Simulation summary

At the r2SCAN level, the (001) facet of Cs₂KRh(CN)₆ (space group #14) (top layer N, then a half-occupied layer of Cs and C, from the bulk band edges) shows an electron affinity (EA) of 1.03 eV.
At the r²SCAN with HSE06 band edges level, the O vacancy in forsterite (Mg₂SiO₄) (space group #62) (Wyckoff position 8d at (0.16, 0.53, 0.28)) (remark: further charges may be stable) shows a transition level ε(2+/+) measured from the VBM of 3.23 eV, a transition level ε(2+/+) measured down from the CBM of 3.46 eV, a transition level ε(+/0) measured from the VBM of 3.28 eV and a transition level ε(+/0) measured down from the CBM of 3.42 eV.